Calculated properties

Q: What does r2SCAN with a full core hole give for an O atom (neighbours Ga at 1.87 Å (which has 4 O), In at 2.08 Å (5 O), In at 2.19 Å (6 O); 3.76 Å from the defect) at an O vacancy (charge 0; the missing O was bonded to 2 In, 1 Ga and 1 Zn; nearest metals Zn at 1.5 Å, Ga at 1.6 Å, In at 2.7 Å, In at 2.7 Å and Zn at 3.2 Å) in non-crystalline In–Ga–Zn oxide with [In]:[Ga]:[Zn] = 2:1:2 (1 eV broadening applied, energy calibrant: measured ZnO peak) (remark: such values missed their lab check; a learned potential made the glass)?
A: The O K-edge XANES onset energy at σ = 0.25 Mb is 531.65 eV, the centroid energy of the O K-edge absorption spectrum between 528 and 548 eV is 538.36 eV, the energy of the 1st of 3 peaks in the oxygen K-edge X-ray absorption spectrum is 533.8 eV, the energy of the 2nd of 3 maxima in the oxygen K-edge X-ray absorption spectrum is 537.7 eV and the O K-edge XAS peak energy E_peak (3rd of 3) is 546.4 eV.

Q: What does r2SCAN+rVV10 give for the etch step (*Ge)GeCl3 + HCl(g) → *GeH + GeCl4(g) (HCl breaking the last Ge-Ge back bond; once the site has reacted with 2 Cl2) on Si0.5Ge0.5(100)-(2×1):Cl (one Cl per dimer atom) (starting coordination of the Ge site: 3 Cl at 2.17, 2.17, 2.18 Å + 1 Ge at 2.57 Å, scissile bond 2.57 Å, A_cell = 1.22 nm²) (remark: includes the strain of a crowded layer; may include the relief of strain in an etched pit; one random arrangement of the alloy)?
A: The change in outward dipole moment per cell after the reaction step and removal of any gaseous product, relative to the surface before the step is 0.18 e Å.